DFT results

crystal & space group & functional & cell volume per atom [Å^3/atom] \\
\hline
C2 Cr2 Mo1 V1 & Pm & PBEsol & 10 \\